First-principles data

tetragonal Ir3Si(001) on tetragonal SrTiN2(001) was studied in r²SCAN+rVV10, where its minimum distance across the interface d_min equals 2.10 Å and its potential step due to the interface dipole equals 3.59 eV.
Within r²SCAN+rVV10, rhombohedral PdCoO2(0001) on monoclinic B4C(010) (remark: this method failed a lab check: work of separation) is found to have a work of separation of 4.87 J/m2.
β-Mo2N(101) on layered LiNbO2(0001) was studied in r²SCAN+rVV10 (remark: this method failed a lab check: work of separation), where its work of separation equals 1.55 J/m2.
In(101) on Ga2O3(11−20) (corundum structure) was studied in r²SCAN+rVV10, where its interfacial distance equals 2.15 Å.
monoclinic Ta2O5(100) on fcc Pt(111) was studied in r²SCAN+rVV10 (remark: this method missed its lab check), where its film's out-of-plane static permittivity equals 28.2.
an ErAu2/AlGaN2(0001) stack was studied in r2SCAN meta-GGA, where its interfacial energy equals 1.15 J/m2.
BaGe on 4H-SiC(000-1) was studied in r²SCAN with HSE06 band edges (remark: this method failed its lab check), where its n-type Schottky barrier height equals 1.64 eV and its p-type Schottky barrier height equals 1.50 eV.
Within r²SCAN with HSE06 band edges, a ScB2/BeTe(001) stack (remark: this method failed its lab check) is found to have an n-type Schottky barrier height of 0.70 eV and a p-type Schottky barrier height of 1.71 eV.
single-layer ZrSe2 contacted by Co(0001) was studied in r²SCAN+rVV10, where its unrelaxed W_sep equals 1.255 J/m2, its interlayer distance equals 2.243 Å, its work function Φ of the contact equals 5.043 eV and its vacuum level shift on adding the 2D layer equals -0.034 eV.
Within a dielectric-dependent hybrid + SOC, BaZr0.25Ti0.75O3/KTaO3 on KTaO3(001) (remark: this method failed a lab check: barrier for electrons) is found to have a conduction-band offset (KTaO3 minus BaZr0.25Ti0.75O3) of 0.150 eV.
Within r2SCAN meta-GGA, crystalline Ti3YN4 on amorphous HfO2 with 4.5 O/nm² between them (remark: a learned potential made the glass) is found to have a Φm,vac (separated metal slab) of 4.803 eV.
cubic Ge(100) with a tetragonal BaSrTi2O6(110) [perovskite (100)] overlayer was studied in r²SCAN+rVV10 with HSE06 band edges, where its valence-band offset (BaSrTi2O6 minus Ge) equals -3.11 eV and its conduction-band offset (BaSrTi2O6 minus Ge) equals -0.48 eV.